First-principles data

Crystal & Space group & Method & Result \\
\hline
In2CrVO6 & No. 146 & r2SCAN+U & Δa/a0 in percent at a ΔV/V0 of 1% 0.24; percent expansion of the c axis for 1% volume expansion 0.51 \\
ScFe6Ge4 & No. 166 & DFT (r2SCAN) & Δa/a0 in percent at a ΔV/V0 of 1% 0.34; percent expansion of the c axis for 1% volume expansion 0.32 \\
Zr5AgSb3 & No. 193 & DFT (r2SCAN) & Δa/a0 in percent at a ΔV/V0 of 1% 0.33; percent expansion of the c axis for 1% volume expansion 0.34 \\
Ce2MnN3 & Immm & DFT (r2SCAN) & Δa/a0 in percent at a ΔV/V0 of 1% 0.47; per cent change in b-axis length for a unit-cell volume change of 1 per cent 0.28; percent expansion of the c axis for 1% volume expansion 0.25 \\
Ba(N3)2 & No. 11 & DFT (r2SCAN) & Δa/a0 in percent at a ΔV/V0 of 1% 0.27; per cent change in b-axis length for a unit-cell volume change of 1 per cent 0.37; percent expansion of the c axis for 1% volume expansion 0.34 \\
Ni3N & No. 182 & DFT (r2SCAN) & Δa/a0 in percent at a ΔV/V0 of 1% 0.34; percent expansion of the c axis for 1% volume expansion 0.33 \\
O1-NiO2 & P-3m1 & r2SCAN+U+rVV10 & Δa/a0 in percent at a ΔV/V0 of 1% 0.04; percent expansion of the c axis for 1% volume expansion 0.91 \\
HfSiS & No. 129 & DFT (r2SCAN) & Δa/a0 in percent at a ΔV/V0 of 1% 0.30; percent expansion of the c axis for 1% volume expansion 0.40 \\
Sr5(AsO4)3F apatite & - & DFT (r2SCAN) & Δa/a0 in percent at a ΔV/V0 of 1% 0.38; percent expansion of the c axis for 1% volume expansion 0.23 \\
MnP-type PdSi & No. 62 & DFT (r2SCAN) & Δa/a0 in percent at a ΔV/V0 of 1% 0.31; per cent change in b-axis length for a unit-cell volume change of 1 per cent 0.47; percent expansion of the c axis for 1% volume expansion 0.23 \\
V3B2 & No. 127 & DFT (r2SCAN) & Δa/a0 in percent at a ΔV/V0 of 1% 0.32; percent expansion of the c axis for 1% volume expansion 0.37 \\
BiAl2S4 & P4/nnc & DFT (r2SCAN) & Δa/a0 in percent at a ΔV/V0 of 1% 0.42; percent expansion of the c axis for 1% volume expansion 0.16 \\